DFT results

## ordered Hf0.5Ti0.5Au3 in Pmm2
r²SCAN results
Hf 5d orbital occupancy per atom: 3.1
DOS-weighted average of E − E_F over occupied Hf 5d states: -3.42 eV
Ti 3d orbital occupancy per atom: 2.9
DOS-weighted average of E − E_F over occupied Ti 3d states: -2.07 eV
Au 5d orbital occupancy per atom: 9.6
DOS-weighted average of E − E_F over occupied Au 5d states: -5.10 eV

## CoRu4Ir intermetallic in Amm2
r²SCAN results
Co 3d orbital occupancy per atom: 7.7
DOS-weighted average of E − E_F over occupied Co 3d states: -2.57 eV
Ru 4d orbital occupancy per atom: 7.2
DOS-weighted average of E − E_F over occupied Ru 4d states: -3.33 eV
Ir 5d orbital occupancy per atom: 7.8
DOS-weighted average of E − E_F over occupied Ir 5d states: -4.03 eV

## GePrSi in Imma
r²SCAN results
Si 3p orbital occupancy per atom: 2.8
DOS-weighted average of E − E_F over occupied Si 3p states: -3.92 eV

## EuPd2Pt3 in P6/mmm
r²SCAN results
Pt 5d orbital occupancy per atom: 8.9
DOS-weighted average of E − E_F over occupied Pt 5d states: -3.19 eV

## P2S9Te2 in Cc
r²SCAN+rVV10 results
P 3p orbital occupancy per atom: 2.8
Te 5s orbital occupancy per atom: 1.9
tellurium 5s band centre (filled states only, valence band top at zero): -11.57 eV
Te 5p orbital occupancy per atom: 3.1
S 3p orbital occupancy per atom: 4.5
sulfur 3p band centre (filled states only, valence band top at zero): -2.50 eV

## IrPtCuGa intermetallic in F-43m
r²SCAN results
Ir 5d orbital occupancy per atom: 8.2
DOS-weighted average of E − E_F over occupied Ir 5d states: -2.69 eV
Pt 5d orbital occupancy per atom: 9.0
DOS-weighted average of E − E_F over occupied Pt 5d states: -3.75 eV
Cu 3d orbital occupancy per atom: 9.7
DOS-weighted average of E − E_F over occupied Cu 3d states: -2.54 eV

## La2CoPd intermetallic in Amm2
r²SCAN results
La 5d orbital occupancy per atom: 2.3
DOS-weighted average of E − E_F over occupied La 5d states: -1.82 eV
La 4f orbital occupancy per atom: 0.2
DOS-weighted average of E − E_F over occupied La 4f states: -1.57 eV
Pd 4d orbital occupancy per atom: 9.2
DOS-weighted average of E − E_F over occupied Pd 4d states: -3.41 eV

## hemimorphite (Zn4Si2O7(OH)2·H2O)
r²SCAN results
Zn 3d orbital occupancy per atom: 9.9
zinc 3d band centre (filled states only, valence band top at zero): -3.73 eV
H 1s orbital occupancy per atom: 0.3
hydrogen 1s band centre (filled states only, valence band top at zero): -6.04 eV
Si 3p orbital occupancy per atom: 0.9
silicon 3p band centre (filled states only, valence band top at zero): -4.32 eV

## scandium antimonide Sc3Sb in Pmmn
r²SCAN results
Sc 3d orbital occupancy per atom: 2.0
DOS-weighted average of E − E_F over occupied Sc 3d states: -1.39 eV
Sb 5s orbital occupancy per atom: 1.5
DOS-weighted average of E − E_F over occupied Sb 5s states: -10.33 eV
Sb 5p orbital occupancy per atom: 3.9
DOS-weighted average of E − E_F over occupied Sb 5p states: -3.77 eV

## C6H4INS2 in P212121
r²SCAN+rVV10 results
C 2p orbital occupancy per atom: 2.9
carbon 2p band centre (filled states only, valence band top at zero): -5.66 eV
H 1s orbital occupancy per atom: 0.7
hydrogen 1s band centre (filled states only, valence band top at zero): -6.47 eV
N 2p orbital occupancy per atom: 3.5
nitrogen 2p band centre (filled states only, valence band top at zero): -4.73 eV

## CrNiIr2 in I4/mmm
r²SCAN results
Cr 3d orbital occupancy per atom: 5.0
DOS-weighted average of E − E_F over occupied Cr 3d states: -2.40 eV
Ni 3d orbital occupancy per atom: 8.7
DOS-weighted average of E − E_F over occupied Ni 3d states: -2.39 eV
Ir 5d orbital occupancy per atom: 7.9
DOS-weighted average of E − E_F over occupied Ir 5d states: -3.51 eV

## cesium gold bromide Cs6Au5Br in C2/m
r²SCAN results
Cs 5p orbital occupancy per atom: 6.0
cesium 5p band centre (filled states only, valence band top at zero): -7.67 eV
Au 5d orbital occupancy per atom: 10
gold 5d band centre (filled states only, valence band top at zero): -1.29 eV
Br 4p orbital occupancy per atom: 5.8
bromine 4p band centre (filled states only, valence band top at zero): -1.63 eV